Sc2PdCu [P4/mmm] | r²SCAN | mean atomic volume 17.4 Å³/atom
hexagonal Mn7P4 [P-6m2] | r²SCAN | mean atomic volume 12.6 Å³/atom
cubic YRhGa3 [Pm-3m] | r²SCAN | mean atomic volume 17.4 Å³/atom
tetragonal ZnGa5Al [P4/mmm] | r²SCAN | mean atomic volume 17.6 Å³/atom
hexagonal LaNiGe [P-6m2] | r²SCAN | mean atomic volume 21.3 Å³/atom
monoclinic RbNaTlSe2 [C2/m] | r2SCAN+rVV10 | mean atomic volume 33.9 Å³/atom
orthorhombic SmSBr [Pmmn] | r2SCAN+rVV10 | mean atomic volume 30.3 Å³/atom
monoclinic La4Co2Ni5 [P2/m] | r²SCAN | mean atomic volume 19.1 Å³/atom
triclinic C13H15AlN2 [P-1] | r2SCAN+rVV10 | mean atomic volume 9.1 Å³/atom
orthorhombic Ni3Ge [Pmmn] | r²SCAN | mean atomic volume 11.0 Å³/atom
monoclinic Cs5KH6 [C2/m] | r2SCAN+rVV10 | mean atomic volume 29.5 Å³/atom
orthorhombic Fe6AlB2 [Immm] | r²SCAN | mean atomic volume 10.3 Å³/atom
tetragonal ordered NiIn0.5Ga0.5 [P4/mmm] | r²SCAN | mean atomic volume 13.5 Å³/atom
orthorhombic W2MoSi6 [C222] | r²SCAN | mean atomic volume 13.3 Å³/atom
monoclinic Li3Pm2YS6 [C2/m] | r²SCAN | mean atomic volume 21.4 Å³/atom
tetragonal Ca4LaMg5 [P4/mmm] | r²SCAN | mean atomic volume 31.5 Å³/atom